{"formula": "ThPt₂Ge₂", "sg": "I4/mmm", "xc": "r2SCAN", "volume per atom [Å³ per atom]": 19}
{"formula": "BiSb₅Te₆", "sg": "P3m1", "case": "(0001) plane strained biaxially by +0.8%", "xc": "PET-OMAD-S+D3(BJ) (machine-learned potential)", "volume per atom [Å³ per atom]": 30}
{"formula": "Sr2BiTaO6", "sg": "R-3", "case": "+2% biaxial strain in the (0001) plane", "xc": "optB88-vdW", "volume per atom [Å³ per atom]": 15}
{"formula": "Pt₃Ni₃GeSi₂", "sg": "I4̄m2", "xc": "PET-OMat-S (machine-learned potential)", "volume per atom [Å³ per atom]": 15}